Simulation summary

crystal  space group  method  remark  result
K2NiF4-type Sr2MoO4  -  PET-MAD-S 1.6 (machine-learned potential)  -  volume 14 Å³ per atom
LaScAl2O6  No. 123  DFT (PBE)  doubtful  hole effective mass (harmonic mean over directions) 0.851 m₀
InGaAl2Se6  No. 8  MACE-MPA-0 (machine-learned potential)  -  lowest zone-center optical phonon frequency (negative if imaginary) 41.47 cm⁻¹
Fe6PtCo  P4/mmm  DFT (PBEsol)  -  cell length a 4.044 Å; unit-cell parameter c 5.759 Å; ρ 10.39 g/cc; average nearest-neighbor distance ⟨d_NN⟩ 2.460 Å; smallest first-neighbour distance of cobalt 2.437 Å; first-shell Co bond distance (max.) 2.437 Å